Calculated properties

formula	case	theory	remark	isotropic ⁷³Ge hyperfine coupling a [MHz]	axial ⁷³Ge hyperfine coupling b (A∥ = a + 2b) [MHz]
zinc-blende Si$_{0.5}$Ge$_{0.5}$	vacancy-vacancy pair (V$_{Ge}$–V$_{Si}$), an ordered alloy, charge -2, spin 1, about Cs symmetry, nucleus: Ge with 3 Si at 2.41 to 2.42 Å, with the most spin, mean of 2 alike	DD-PBE0 on HSE06 geometries	the isotropic part lacks core polarization	-84.8	-5.73